Computed values

At the r2SCAN+rVV10 level, a neutral Al atom on Si's site in clean Si(001)-2x1 with its in-plane lattice constant changed by +3.0% (2.51 nm² slab cell) (remark: this method missed its lab check; a bare dimer is flat rather than buckled in some state; a structure isn't fully relaxed; on this stretched face a flat dimer may be lower; the reference has a trapped carrier, so it depends on that one's depth) shows a layer-9-to-top-layer segregation energy, negative values favour segregation of -1.28 eV, an E(layer 2) − E(layer 9) of -0.75 eV, a segregation energy from layer 9 to layer 3 (between dimer rows), negative if favorable of -0.64 eV, an energy of the atom in the fourth layer between the dimer rows relative to the ninth layer of -0.43 eV and an E_seg(9→6), negative = favourable of -0.17 eV.

According to HSE06-D3(BJ)//r2SCAN+rVV10, a neutral Bi atom on Si's site in clean Si(001)-2x1 with its in-plane lattice constant changed by +1.5% (2.44 nm² slab cell) (remark: r2SCAN+rVV10 missed its lab check; its electronic state is in doubt; the reference's carrier lies at the surface, so it depends on that one's depth) has a layer-9-to-top-layer segregation energy, negative values favour segregation of -2.01 eV, an E(layer 2) − E(layer 9) of -0.56 eV, a segregation energy from layer 9 to layer 3 (between dimer rows), negative if favorable of -0.44 eV, an E(layer 3, under a dimer row) − E(layer 9) of -0.04 eV, an energy of the atom in the fourth layer between the dimer rows relative to the ninth layer of -0.40 eV and an E(layer 4, under a dimer row) − E(layer 9) of -0.22 eV.

At the HSE06-D3(BJ)//r2SCAN+rVV10 level, a neutral N atom on Si's site in (001)-oriented silicon strained −3.0% in plane, with its 2×1 surface capped by hydrogen (periodic cell with a 2.22 nm² cross section) (remark: r2SCAN+rVV10 missed its lab check; includes a rearrangement of the surface; its electronic state is in doubt) shows a segregation energy from the ninth atomic layer to the top atomic layer (negative if favourable) of -0.66 eV and a ΔE_seg, 9th-to-4th-layer under-row site, negative = favorable of -0.25 eV.